Si: silicon with 2 Si removed, in charge state −1, structure 05fbbe
functional: r²SCAN
energy from the start: -1.68 eV

SiO2: α-quartz with 1 C, 2 O and 1 H added, and 1 Si removed, in charge state +1, structure bed52e
functional: r²SCAN
energy from the start: -1.50 eV

MgO: MgO with 2 B, 1 C and 1 O added, and 2 Mg removed, in charge state +1, structure 8bc9db
functional: r²SCAN
energy from the start: -0.83 eV

Al2O3: α-Al2O3 with 1 Hf and 1 Mg added, and 3 Al removed, in charge state −1, structure 9ce8c7
functional: PBEsol
energy from the start: -0.49 eV

HfO2: monoclinic HfO2 with 1 C and 1 F added, and 3 O removed, in charge state −1, structure 676e54
functional: PBEsol
energy from the start: -0.97 eV

Ru: the Ru(0001) surface with 2 Cl and 1 Cu added, and 1 Ru removed, structure 6a8b1d
functional: PBEsol
energy from the start: -0.33 eV

Ge: the Ge(001) surface with 3 O and 1 P added, structure 7b8cf8
functional: r²SCAN
energy from the start: -5.48 eV

SiC: 4H-SiC with 3 H added and 1 Si removed, in charge state +1, structure d26e47
functional: r²SCAN
energy from the start: -10.35 eV

GaAs: GaAs with 3 As added, in charge state −1, structure efc6e0
functional: r²SCAN
energy from the start: 0.12 eV

AlN: AlN with 1 Sc and 2 H added, and 1 Al removed, in charge state +2, structure a30952
functional: PBEsol
energy from the start: 0.65 eV

ZrO2: monoclinic ZrO2 with 2 H added, structure 88c297
functional: PBEsol
energy from the start: -1.84 eV

GaN: GaN with 1 C, 1 Mg and 1 H added, and 1 Ga and 1 N removed, in charge state −1, structure 3ad5d5
functional: PBEsol
energy from the start: -1.43 eV

MoS2: monolayer MoS2 with 2 Ni and 1 Re added, and 1 Mo and 1 S removed, structure ce42f0
functional: PBEsol
energy from the start: 0.04 eV

InAs(110) surface with an additional 1 O and 1 Si (configuration 556518)
functional: PBEsol
energy from the start: -0.76 eV